Relaxed structures from a DFT study of the reaction O-H* + InMe2(dmp) → O-InMe(dmp)* + CH4 (first ligand exchange; dmp = 3-dimethylaminopropyl) on hydroxylated α-Al2O3(0001), with 15.3 bridging OH per nm²

They can include metastable forms, forms that only their symmetry keeps from distorting, and reference structures, such as a clean host or a free molecule. Many lattices were held, and may come from another functional. Learned potentials proposed many of the starting structures, and made any amorphous part.

A slab (49 Al, 6 C, 35 H, 1 In, 1 N and 84 O atoms), relaxed in r2SCAN+rVV10 with the first 35 atoms held:
176
Lattice="12.5758 0 0 -6.2879 10.891 0 0 0 27.5" pbc="T T F"
Al 0.001 0 6
Al 8.085 1.556 6
Al 3.594 3.112 6
Al -0.897 4.668 6
Al 7.187 6.224 6
Al 2.696 7.78 6
Al -1.796 9.335 6
O 11.002 0.59 6.137
O 1.299 1.069 6.137
O 3.871 1.453 6.137
O 6.511 2.146 6.137
O 9.383 2.625 6.137
O -0.621 3.009 6.137
O 2.019 3.702 6.137
O 4.892 4.181 6.137
O 7.464 4.565 6.137
O -2.472 5.258 6.137
O 0.401 5.737 6.137
O 2.972 6.121 6.137
O 5.612 6.814 6.137
O -4.091 7.293 6.137
O -1.519 7.677 6.137
O 1.121 8.369 6.137
O 3.994 8.848 6.137
O 6.565 9.233 6.137
O -3.37 9.925 6.137
O -0.498 10.404 6.137
O 2.074 10.789 6.137
Al 5.391 1.038 7.002
Al 0.899 2.594 7.002
Al 8.984 4.149 7.002
Al 4.492 5.705 7.002
Al 0.001 7.261 7.002
Al -4.491 8.817 7.002
Al 3.594 10.373 7.002
Al 2.695 0.519 7.279
Al 10.78 2.074 7.278
Al 6.289 3.631 7.278
Al 1.798 5.189 7.281
Al -2.694 6.742 7.278
Al 5.389 8.298 7.28
Al 0.9 9.853 7.279
O 4.275 0.067 8.278
O 6.787 0.56 8.275
O 9.599 0.931 8.276
O -0.214 1.622 8.277
O 2.297 2.117 8.281
O 5.107 2.488 8.28
O 7.869 3.178 8.278
O 10.379 3.671 8.274
O 0.619 4.043 8.279
O 3.378 4.733 8.28
O 5.889 5.224 8.275
O 8.7 5.599 8.277
O -1.115 6.288 8.278
O 1.398 6.782 8.281
O 4.207 7.153 8.281
O 6.972 7.846 8.278
O -3.093 8.339 8.275
O -0.282 8.71 8.276
O 2.477 9.4 8.28
O 4.992 9.893 8.275
O -4.773 10.268 8.278
Al 0.001 0 9.148
Al 8.088 1.552 9.146
Al 3.594 3.114 9.149
Al -0.897 4.664 9.145
Al 7.186 6.222 9.146
Al -1.793 9.333 9.145
Al 2.697 7.78 9.172
Al 5.389 1.037 9.603
Al 0.901 2.6 9.612
Al 8.98 4.149 9.604
Al 4.485 5.707 9.606
Al 0 7.257 9.607
Al -4.493 8.817 9.606
Al 3.59 10.364 9.607
O -0.634 3.226 10.445
O 8.36 0.12 10.457
O 11.187 0.474 10.46
O 1.113 0.967 10.467
O 3.868 1.674 10.46
O 6.697 2.031 10.461
O 9.194 2.518 10.459
O 2.213 3.597 10.482
O 4.707 4.075 10.469
O 7.465 4.788 10.459
O -2.291 5.143 10.466
O 0.206 5.626 10.461
O 2.967 6.333 10.47
O 5.803 6.698 10.454
O 8.302 7.187 10.46
O -1.52 7.899 10.457
O 1.302 8.247 10.472
O 3.795 8.741 10.461
O 6.563 9.458 10.457
O -3.185 9.812 10.463
O -0.684 10.3 10.455
Al 2.694 0.511 11.384
Al 10.777 2.066 11.373
Al 6.299 3.627 11.376
Al 1.783 5.212 11.415
Al -2.686 6.739 11.382
Al 5.377 8.298 11.368
Al 0.907 9.847 11.373
Al 12.551 0.015 11.717
Al 8.062 1.572 11.714
Al 3.581 3.109 11.709
Al -0.924 4.673 11.705
Al 7.168 6.25 11.709
Al -1.814 9.354 11.707
Al 2.634 7.751 11.776
O 0.621 4.169 12.519
O 4.24 7.324 12.524
O -0.271 8.889 12.549
O 6.948 0.437 12.611
H 4.828 0.596 12.638
O 9.605 1.097 12.554
O -0.425 1.54 12.62
O 2.461 1.997 12.622
H 0.327 2.159 12.615
O 5.128 2.641 12.552
O 7.665 3.097 12.621
O -2.044 3.548 12.607
H 8.423 3.708 12.643
O 6.044 5.11 12.601
H 4.043 5.224 12.556
O 8.71 5.771 12.564
O -1.297 6.202 12.622
H -0.503 6.772 12.609
O 6.763 7.767 12.616
O -2.935 8.219 12.601
H 7.514 8.387 12.639
O 2.27 9.314 12.635
O 5.137 9.778 12.601
H 3.047 9.902 12.637
O -4.768 10.436 12.565
O -2.216 10.872 12.622
O 3.257 4.646 12.658
O 1.595 6.6 12.692
H 7.391 0.131 13.409
H 2.876 1.693 13.435
H -1.634 3.238 13.42
H 6.446 4.817 13.424
H 4.441 7.522 13.439
H -2.541 7.942 13.432
H -0.115 9.213 13.436
H 5.521 9.472 13.428
H 9.774 1.35 13.462
H 5.306 2.88 13.462
H 0.75 4.286 13.465
H 8.852 6.059 13.466
H -4.612 10.704 13.471
In 2.342 5.868 14.516
H -0.696 7.559 14.625
H 1.268 3.229 14.797
H 4.952 6.622 15.105
H -0.822 5.42 15.282
H 3.878 8.01 15.403
H 0.416 8.718 15.395
C 1.599 4.009 15.491
C 3.98 6.924 15.508
C -0.241 7.86 15.569
H 2.503 3.601 15.957
N 0.551 6.749 16.083
C -0.293 5.551 16.235
H -1.028 8.162 16.281
C 0.528 4.303 16.548
H 3.981 6.692 16.576
H -0.179 3.471 16.65
H -1.051 5.728 17.019
H 1.773 8.032 17.196
C 1.171 7.135 17.351
H 0.985 4.415 17.537
H 1.827 6.344 17.713
H 0.407 7.344 18.117

A slab (49 Al, 6 C, 35 H, 1 In, 1 N and 84 O atoms), relaxed in r2SCAN+rVV10 with the first 35 atoms held:
176
Lattice="12.5758 0 0 -6.2879 10.891 0 0 0 27.5" pbc="T T F"
Al 0.001 0 6
Al 8.085 1.556 6
Al 3.594 3.112 6
Al -0.897 4.668 6
Al 7.187 6.224 6
Al 2.696 7.78 6
Al -1.796 9.335 6
O 11.002 0.59 6.137
O 1.299 1.069 6.137
O 3.871 1.453 6.137
O 6.511 2.146 6.137
O 9.383 2.625 6.137
O -0.621 3.009 6.137
O 2.019 3.702 6.137
O 4.892 4.181 6.137
O 7.464 4.565 6.137
O -2.472 5.258 6.137
O 0.401 5.737 6.137
O 2.972 6.121 6.137
O 5.612 6.814 6.137
O -4.091 7.293 6.137
O -1.519 7.677 6.137
O 1.121 8.369 6.137
O 3.994 8.848 6.137
O 6.565 9.233 6.137
O -3.37 9.925 6.137
O -0.498 10.404 6.137
O 2.074 10.788 6.137
Al 5.39 1.038 7.002
Al 0.899 2.594 7.002
Al 8.984 4.149 7.002
Al 4.492 5.705 7.002
Al 0.001 7.261 7.002
Al -4.49 8.817 7.002
Al 3.594 10.373 7.002
Al 2.695 0.519 7.278
Al 10.78 2.074 7.278
Al 6.289 3.631 7.279
Al 1.798 5.189 7.282
Al -2.694 6.742 7.278
Al 5.389 8.298 7.28
Al 0.9 9.853 7.279
O 4.275 0.067 8.277
O 6.788 0.56 8.275
O 9.599 0.931 8.277
O -0.214 1.622 8.277
O 2.297 2.117 8.28
O 5.107 2.488 8.28
O 7.869 3.178 8.279
O 10.379 3.672 8.273
O 0.619 4.044 8.279
O 3.378 4.733 8.281
O 5.889 5.223 8.276
O 8.699 5.599 8.277
O -1.114 6.288 8.278
O 1.398 6.783 8.282
O 4.206 7.153 8.282
O 6.971 7.846 8.279
O -3.093 8.338 8.275
O -0.282 8.71 8.277
O 2.477 9.4 8.281
O 4.991 9.893 8.275
O -4.773 10.268 8.278
Al 0.001 0.001 9.148
Al 8.089 1.553 9.147
Al 3.593 3.113 9.149
Al -0.897 4.664 9.145
Al 7.186 6.221 9.147
Al -1.793 9.333 9.143
Al 2.697 7.78 9.173
Al 5.39 1.037 9.602
Al 0.899 2.6 9.612
Al 8.98 4.149 9.605
Al 4.485 5.707 9.609
Al 0 7.257 9.609
Al -4.495 8.815 9.605
Al 3.591 10.365 9.607
O -0.635 3.227 10.443
O 8.36 0.12 10.459
O 11.187 0.474 10.461
O 1.113 0.966 10.465
O 3.867 1.672 10.457
O 6.697 2.031 10.462
O 9.194 2.518 10.46
O 2.212 3.595 10.483
O 4.706 4.074 10.47
O 7.464 4.788 10.461
O -2.29 5.144 10.464
O 0.207 5.628 10.463
O 2.965 6.331 10.472
O 5.803 6.699 10.455
O 8.302 7.187 10.463
O -1.52 7.899 10.457
O 1.3 8.247 10.478
O 3.795 8.74 10.46
O 6.564 9.458 10.457
O -3.186 9.81 10.461
O -0.683 10.301 10.454
Al 2.693 0.508 11.38
Al 10.779 2.068 11.376
Al 6.298 3.626 11.376
Al 1.781 5.211 11.42
Al -2.686 6.738 11.384
Al 5.378 8.301 11.367
Al 0.906 9.847 11.373
Al 12.552 0.017 11.718
Al 8.065 1.574 11.714
Al 3.579 3.102 11.707
Al -0.923 4.677 11.705
Al 7.168 6.25 11.712
Al -1.816 9.35 11.702
Al 2.634 7.747 11.778
O 5.129 2.636 12.55
O 0.62 4.167 12.518
O 4.241 7.33 12.519
O 6.951 0.438 12.614
H 4.826 0.598 12.628
O 9.605 1.099 12.56
O -0.425 1.541 12.618
O 2.464 1.989 12.624
H 0.322 2.166 12.626
O 7.663 3.098 12.622
O -2.046 3.549 12.601
H 8.421 3.71 12.644
O 6.039 5.11 12.601
H 4.047 5.205 12.562
O 8.708 5.769 12.566
O -1.303 6.198 12.628
O 6.761 7.767 12.62
O -2.931 8.216 12.606
H 7.514 8.384 12.647
O -0.277 8.897 12.559
O 2.281 9.319 12.629
O 5.138 9.781 12.602
H 3.059 9.906 12.62
O -4.768 10.432 12.563
O -2.215 10.871 12.617
O 3.257 4.633 12.661
O 1.61 6.599 12.708
H -0.516 6.775 12.653
H 7.398 0.145 13.413
H 2.896 1.672 13.423
H -1.647 3.263 13.428
H 6.433 4.82 13.429
H 4.452 7.48 13.44
H -2.506 7.921 13.417
H -0.172 9.289 13.426
H 5.527 9.472 13.426
H 9.783 1.362 13.463
H 5.309 2.87 13.461
H 0.698 4.315 13.465
H 8.87 6.044 13.469
H -4.612 10.705 13.468
In 2.364 5.809 14.513
H 1.505 8.967 14.775
H 5.06 6.6 14.886
H 1.464 3.192 14.952
H -0.095 8.263 15.047
H 3.68 8.696 15.331
C 1.256 4.147 15.444
H 0.171 4.291 15.48
C 4.165 6.578 15.517
C 0.817 8.602 15.542
C 3.841 7.945 16.118
N 1.395 7.459 16.246
H 0.563 9.415 16.245
H 4.39 5.873 16.329
H 1.607 4.074 16.477
H -0.48 6.576 16.559
H 4.658 8.33 16.743
C 2.599 7.855 16.998
C 0.392 6.885 17.139
H 2.409 8.804 17.527
H 0.799 6.008 17.643
H 2.774 7.086 17.759
H 0.068 7.614 17.9

A slab (49 Al, 6 C, 35 H, 1 In, 1 N and 84 O atoms), relaxed in r2SCAN+rVV10 with the first 35 atoms held:
176
Lattice="12.5758 0 0 -6.2879 10.891 0 0 0 27.5" pbc="T T F"
Al 0.001 0 6
Al 8.085 1.556 6
Al 3.594 3.112 6
Al -0.897 4.668 6
Al 7.187 6.224 6
Al 2.696 7.78 6
Al -1.796 9.335 6
O 11.002 0.59 6.137
O 1.299 1.069 6.137
O 3.871 1.453 6.137
O 6.511 2.146 6.137
O 9.383 2.625 6.137
O -0.621 3.009 6.137
O 2.019 3.702 6.137
O 4.892 4.181 6.137
O 7.464 4.565 6.137
O -2.472 5.258 6.137
O 0.401 5.737 6.137
O 2.972 6.121 6.137
O 5.612 6.814 6.137
O -4.091 7.293 6.137
O -1.519 7.677 6.137
O 1.121 8.369 6.137
O 3.994 8.848 6.137
O 6.565 9.233 6.137
O -3.37 9.925 6.137
O -0.498 10.404 6.137
O 2.074 10.789 6.137
Al 5.391 1.038 7.002
Al 0.899 2.594 7.002
Al 8.984 4.149 7.002
Al 4.492 5.705 7.002
Al 0.001 7.261 7.002
Al -4.49 8.817 7.002
Al 3.594 10.373 7.002
Al 2.695 0.52 7.278
Al 10.778 2.074 7.281
Al 6.289 3.629 7.279
Al 1.798 5.187 7.279
Al -2.693 6.742 7.278
Al 5.39 8.3 7.278
Al 0.9 9.856 7.279
O 4.275 0.066 8.278
O 6.787 0.558 8.276
O 9.596 0.935 8.282
O -0.218 1.624 8.281
O 2.293 2.115 8.273
O 5.105 2.488 8.275
O 7.869 3.179 8.282
O 10.379 3.673 8.278
O 0.613 4.044 8.278
O 3.377 4.736 8.277
O 5.89 5.226 8.277
O 8.701 5.6 8.28
O -1.112 6.29 8.281
O 1.401 6.785 8.277
O 4.212 7.156 8.276
O 6.975 7.844 8.281
O -3.092 8.336 8.279
O -0.28 8.711 8.276
O 2.482 9.403 8.279
O 4.993 9.895 8.274
O -4.773 10.265 8.276
Al 3.59 3.109 9.146
Al 7.187 6.22 9.146
Al 2.702 7.782 9.149
Al -1.791 9.336 9.146
Al -6.286 10.89 9.147
Al 8.079 1.555 9.169
Al -0.899 4.665 9.15
Al 5.388 1.039 9.608
Al 0.888 2.596 9.611
Al 8.98 4.149 9.604
Al 4.49 5.707 9.603
Al 0.01 7.265 9.604
Al -4.491 8.815 9.606
Al 3.591 10.379 9.61
O 8.367 0.127 10.465
O 11.184 0.474 10.468
O 1.114 0.96 10.453
O 3.86 1.675 10.454
O 6.697 2.022 10.462
O 9.19 2.536 10.474
O -0.632 3.237 10.47
O 2.202 3.594 10.458
O 4.695 4.072 10.451
O 7.46 4.785 10.467
O -2.286 5.148 10.47
O 0.229 5.633 10.458
O 2.98 6.354 10.457
O 5.804 6.703 10.458
O 8.307 7.178 10.473
O -1.512 7.904 10.454
O 1.31 8.263 10.463
O 3.817 8.747 10.46
O 6.57 9.454 10.459
O -3.186 9.806 10.466
O -0.687 10.299 10.461
Al 2.694 0.515 11.38
Al 10.744 2.062 11.416
Al 6.258 3.603 11.363
Al 1.822 5.201 11.385
Al -2.669 6.743 11.359
Al 5.402 8.299 11.38
Al 0.899 9.865 11.381
Al 12.554 0.032 11.708
Al 3.55 3.129 11.716
Al -0.855 4.687 11.713
Al 7.164 6.224 11.705
Al 2.685 7.82 11.717
Al -1.819 9.356 11.714
Al 8.113 1.573 11.769
O 5.078 2.637 12.548
O 0.668 4.214 12.549
O 6.94 0.445 12.613
H 4.81 0.603 12.644
O -0.416 1.576 12.571
O 2.43 1.995 12.599
H 0.33 2.2 12.614
O 7.557 3.082 12.617
O 3.185 4.663 12.615
O 6.013 5.114 12.58
H 3.958 5.255 12.627
O 8.716 5.709 12.6
O -1.306 6.213 12.6
O 1.564 6.684 12.602
H -0.561 6.84 12.641
O 4.227 7.338 12.559
O 6.786 7.745 12.626
O -2.937 8.197 12.604
H 7.54 8.362 12.639
O -0.281 8.883 12.567
O 2.278 9.348 12.601
O 5.178 9.777 12.625
H 2.997 10.008 12.633
O -4.772 10.437 12.563
O -2.227 10.871 12.622
O 9.616 1.213 12.672
O -1.985 3.623 12.679
H 9.803 4.193 12.696
H 8.159 3.814 12.777
H 7.361 0.173 13.434
H 2.82 1.727 13.436
H 1.947 6.382 13.43
H -2.505 7.919 13.417
H 5.651 9.463 13.403
H 5.303 2.852 13.453
H 0.805 4.387 13.481
H 6.305 4.859 13.459
H 8.825 6.113 13.466
H 4.409 7.571 13.469
H -0.13 9.187 13.463
H -4.596 10.711 13.464
In 10.253 2.083 14.497
H 3.787 9.443 14.688
H 0.343 1.571 14.94
H 8.573 4.237 14.98
H 2.154 9.787 15.233
H 7.662 2.764 15.324
C 8.635 3.247 15.444
C -0.414 2.029 15.584
C 3.189 9.688 15.566
H -0.095 3.059 15.784
H 5.593 10.255 15.861
N 9.941 0.055 16.141
H 3.243 8.863 16.298
H 8.833 3.393 16.509
C 5.034 10.797 16.635
H 8.041 0.617 16.827
C -0.566 1.243 16.88
C 9.044 0.451 17.225
H 0.403 1.031 17.355
H 5.035 10.167 17.542
H 11.443 1.82 17.621
H 9.381 1.381 17.681
H 2.706 10.562 18.004

A slab (49 Al, 6 C, 35 H, 1 In, 1 N and 84 O atoms), relaxed in r2SCAN+rVV10 with the first 35 atoms held:
176
Lattice="12.5758 0 0 -6.2879 10.891 0 0 0 27.5" pbc="T T F"
Al 0.001 0 6
Al 8.085 1.556 6
Al 3.594 3.112 6
Al -0.897 4.668 6
Al 7.187 6.224 6
Al 2.696 7.78 6
Al -1.796 9.335 6
O 11.002 0.59 6.137
O 1.299 1.069 6.137
O 3.871 1.453 6.137
O 6.511 2.146 6.137
O 9.383 2.625 6.137
O -0.621 3.009 6.137
O 2.019 3.702 6.137
O 4.892 4.181 6.137
O 7.464 4.565 6.137
O -2.472 5.258 6.137
O 0.401 5.737 6.137
O 2.972 6.121 6.137
O 5.612 6.814 6.137
O -4.091 7.293 6.137
O -1.519 7.677 6.137
O 1.121 8.369 6.137
O 3.994 8.848 6.137
O 6.565 9.233 6.137
O -3.37 9.925 6.137
O -0.498 10.404 6.137
O 2.074 10.788 6.137
Al 5.39 1.038 7.002
Al 0.899 2.594 7.002
Al 8.984 4.149 7.002
Al 4.492 5.705 7.002
Al 0.001 7.261 7.002
Al -4.49 8.817 7.002
Al 3.594 10.373 7.002
Al 2.695 0.519 7.28
Al 10.78 2.074 7.279
Al 6.29 3.63 7.278
Al 1.797 5.189 7.28
Al -2.694 6.742 7.278
Al 5.389 8.299 7.279
Al 0.9 9.853 7.279
O 4.276 0.067 8.282
O 6.787 0.559 8.277
O 9.599 0.929 8.275
O -0.213 1.622 8.277
O 2.297 2.118 8.283
O 5.107 2.489 8.282
O 7.867 3.177 8.277
O 10.379 3.671 8.271
O 0.619 4.043 8.281
O 3.379 4.732 8.281
O 5.889 5.223 8.278
O 8.698 5.599 8.274
O -1.114 6.29 8.274
O 1.4 6.782 8.279
O 4.208 7.153 8.279
O 6.972 7.846 8.278
O -3.093 8.339 8.277
O -0.283 8.711 8.277
O 2.478 9.401 8.278
O 4.992 9.893 8.275
O -4.773 10.269 8.279
Al -0.001 0.001 9.15
Al 8.089 1.553 9.148
Al -0.901 4.666 9.145
Al 7.189 6.222 9.145
Al -1.794 9.332 9.15
Al 3.595 3.112 9.151
Al 2.697 7.782 9.163
Al 5.39 1.034 9.606
Al 0.897 2.6 9.615
Al 8.982 4.145 9.605
Al 4.49 5.707 9.603
Al -0.002 7.26 9.605
Al -4.492 8.818 9.606
Al 3.59 10.368 9.609
O 9.188 2.509 10.45
O -0.638 3.224 10.444
O 8.359 0.116 10.46
O 11.187 0.474 10.463
O 1.116 0.969 10.469
O 3.868 1.675 10.464
O 6.694 2.029 10.464
O 2.219 3.601 10.487
O 4.704 4.079 10.48
O 7.465 4.788 10.462
O -2.291 5.15 10.451
O 0.2 5.625 10.45
O 2.973 6.332 10.463
O 5.803 6.699 10.455
O 8.302 7.188 10.461
O -1.519 7.899 10.459
O 1.304 8.252 10.463
O 3.797 8.74 10.459
O 6.565 9.458 10.457
O -3.185 9.809 10.468
O -0.684 10.297 10.464
Al 2.695 0.51 11.383
Al 10.774 2.068 11.394
Al 6.301 3.624 11.375
Al 1.769 5.221 11.381
Al -2.685 6.734 11.379
Al 5.382 8.3 11.367
Al 0.906 9.844 11.381
Al 12.553 0.019 11.719
Al 8.066 1.568 11.714
Al 3.58 3.107 11.717
Al -0.93 4.659 11.71
Al 7.168 6.25 11.708
Al -1.813 9.348 11.718
Al 2.643 7.763 11.754
O 0.641 4.165 12.495
O 4.239 7.323 12.531
O 6.947 0.436 12.614
H 4.838 0.585 12.637
O 9.602 1.096 12.564
O -0.43 1.528 12.627
O 2.471 1.996 12.64
H 0.302 2.168 12.643
O 5.132 2.642 12.554
O 7.67 3.099 12.624
O 10.505 3.549 12.551
H 8.434 3.706 12.614
O 6.042 5.111 12.604
H 4.086 5.202 12.573
O 8.703 5.776 12.573
O -1.303 6.19 12.62
O 1.587 6.61 12.642
H -0.517 6.771 12.631
O 6.764 7.767 12.617
O -2.924 8.208 12.615
H 7.514 8.387 12.642
O -0.27 8.876 12.561
O 2.272 9.311 12.633
O 5.141 9.774 12.603
H 3.039 9.913 12.645
O -4.765 10.433 12.564
O -2.214 10.872 12.625
O 3.28 4.652 12.701
H 7.382 0.125 13.414
H 2.92 1.658 13.421
H 0.739 4.246 13.445
H 6.457 4.818 13.42
H 4.433 7.583 13.433
H -2.485 7.912 13.419
H 5.537 9.476 13.427
H 9.791 1.403 13.452
H 5.319 2.868 13.466
H 10.533 3.357 13.51
H 8.828 6.118 13.46
H -0.099 9.138 13.466
H -4.612 10.706 13.469
In 2.376 5.869 14.413
H -0.719 4.805 14.589
H 1.488 3.381 15.053
H 8.631 1.688 15.325
H 8.368 4.024 15.296
H 4.836 6.795 15.274
H 3.665 8.139 15.291
N 10.213 3.058 15.386
H -2.809 5.107 15.413
H 10.254 0.963 15.468
H -0.438 2.336 15.545
C 1.212 4.344 15.507
C 3.808 7.078 15.521
C -0.314 4.483 15.556
C 9.616 1.792 15.79
C 9.345 4.164 15.767
C -1.011 3.18 15.947
H -0.583 5.284 16.255
H 1.627 4.324 16.52
H 3.667 6.939 16.595
H 9.491 1.722 16.885
H 9.208 4.228 16.861
H -1.034 3.066 17.049
